| Crystal | Method | Remark | Result |
|---|---|---|---|
| amorphous B80H20 (at.%, mass density 1.748 g cm⁻³) | r2SCAN+rVV10 | a learned potential made the glass; the alloy has partly unmixed; this method failed its lab check; its conductivities tend to be low | vibrational thermal conductivity at 600 K in the Allen–Feldman model 1.11 W/(m·K) |
| amorphous Hf54La46 oxide | r2SCAN+rVV10 | a learned potential made the glass; this method failed its lab check; its conductivities tend to be low | vibrational thermal conductivity at 600 K in the Allen–Feldman model 0.854 W/(m·K) |
| amorphous In14Sb10Te76 | r2SCAN+rVV10 | a learned potential made the glass; this method failed its lab check; its conductivities tend to be low | vibrational thermal conductivity at 600 K in the Allen–Feldman model 0.139 W/(m·K) |
| amorphous 60Al2O3·24HfO2·16SrO | r2SCAN+rVV10 | a learned potential made the glass; this method failed its lab check; its conductivities tend to be low | vibrational thermal conductivity at 100 K in the Allen–Feldman model 0.400 W/(m·K); vibrational thermal conductivity at 150 K in the Allen–Feldman model 0.610 W/(m·K); vibrational thermal conductivity at 200 K in the Allen–Feldman model 0.774 W/(m·K); vibrational thermal conductivity at 250 K in the Allen–Feldman model 0.897 W/(m·K); vibrational thermal conductivity at 400 K in the Allen–Feldman model 1.11 W/(m·K); vibrational thermal conductivity at 500 K in the Allen–Feldman model 1.17 W/(m·K) |
| amorphous 33.3Y2O3·66.7ZrO2 | r2SCAN+rVV10 | a learned potential made the glass; this method failed its lab check; its conductivities tend to be low | vibrational thermal conductivity at 100 K in the Allen–Feldman model 0.500 W/(m·K); vibrational thermal conductivity at 150 K in the Allen–Feldman model 0.698 W/(m·K); vibrational thermal conductivity at 200 K in the Allen–Feldman model 0.832 W/(m·K); vibrational thermal conductivity at 250 K in the Allen–Feldman model 0.923 W/(m·K); vibrational thermal conductivity at 400 K in the Allen–Feldman model 1.06 W/(m·K); vibrational thermal conductivity at 500 K in the Allen–Feldman model 1.10 W/(m·K) |
| amorphous 85.7SnO2·9.1Ga2O3·5.1In2O3 | r2SCAN+rVV10 | a learned potential made the glass; this method failed its lab check; its conductivities tend to be low | vibrational thermal conductivity at 100 K in the Allen–Feldman model 0.419 W/(m·K); vibrational thermal conductivity at 150 K in the Allen–Feldman model 0.559 W/(m·K); vibrational thermal conductivity at 200 K in the Allen–Feldman model 0.658 W/(m·K); vibrational thermal conductivity at 250 K in the Allen–Feldman model 0.727 W/(m·K); vibrational thermal conductivity at 400 K in the Allen–Feldman model 0.838 W/(m·K); vibrational thermal conductivity at 500 K in the Allen–Feldman model 0.872 W/(m·K) |
| amorphous 65TeO2-15Li2O-20ZnO (mol%) | r2SCAN+rVV10 | a learned potential made the glass; this method failed its lab check; its conductivities tend to be low | vibrational thermal conductivity at 100 K in the Allen–Feldman model 0.296 W/(m·K); vibrational thermal conductivity at 150 K in the Allen–Feldman model 0.376 W/(m·K); vibrational thermal conductivity at 200 K in the Allen–Feldman model 0.432 W/(m·K); vibrational thermal conductivity at 250 K in the Allen–Feldman model 0.471 W/(m·K); vibrational thermal conductivity at 400 K in the Allen–Feldman model 0.533 W/(m·K); vibrational thermal conductivity at 500 K in the Allen–Feldman model 0.553 W/(m·K) |
| amorphous In16.67Ga16.67Zn8.33O58.33 | r2SCAN+rVV10 | a learned potential made the glass; this method failed its lab check; its conductivities tend to be low | vibrational thermal conductivity at 100 K in the Allen–Feldman model 0.452 W/(m·K); vibrational thermal conductivity at 150 K in the Allen–Feldman model 0.590 W/(m·K); vibrational thermal conductivity at 200 K in the Allen–Feldman model 0.682 W/(m·K); vibrational thermal conductivity at 250 K in the Allen–Feldman model 0.745 W/(m·K); vibrational thermal conductivity at 400 K in the Allen–Feldman model 0.842 W/(m·K); vibrational thermal conductivity at 500 K in the Allen–Feldman model 0.871 W/(m·K) |